First-principles data

(0 0 1) Sn3Au3K surface [Pmmn, no. 59], 9.3 Å slab
functional: r²SCAN
electronic density of states near the Fermi level (within about 0.2 eV): 0.405 states/eV per atom

ordered ZnSe0.2Te0.8 [I-4m2, no. 119]
functional: GGA-PBEsol
average volume per atom: 26.7 A^3/atom

Zr5AlSb3 [P63/mcm], Hg substituting for Al, 1 in 4
functional: r2SCAN+SOC
remark: doubtful: it includes the strain energy of another functional's geometry
energy of substitution: 0.27 eV

(1 0 0) RhIr2Cr surface [I4/mmm, no. 139], 3.8 Å slab
functional: GGA-PBEsol
average nearest-neighbor distance ⟨dNN⟩: 2.443 Å
film thickness (nucleus to nucleus): 2.344 Å
smallest interatomic separation: 2.430 Å

Cr2AgScO8 [I-4m2, no. 119], chromium-site vanadium (site 2 of 2), 1 out of 6
functional: GGA-PBEsol
net spin magnetization integrated over the cell: 0.998 μB
max. atomic spin moment ms: 0.243 μB

TiIn2O5 [Cmcm, no. 63], oxygen-site nitrogen (2-fold site), 1 out of 30
functional: mBEEF
net spin magnetization integrated over the cell: 1 μB
max. atomic spin moment ms: 0.536 μB

(1 0 0) InCoTi2 surface [C2/m, no. 12], 18.5 Å slab
functional: HSE
theoretical band gap Eg: 0.00 eV

inverse trirutile WCr2O6 [P42/mnm, no. 136]
functional: HSE
remark: not the ground state
net spin moment: 0.67 μB/atom